Simulation summary

## MgSiN₂ in R3̄m
HSE06 results
computed band gap: 5.79 eV
lab value: MgSiN2 (Pna21): band gap 5.6 eV (X-ray emission and absorption)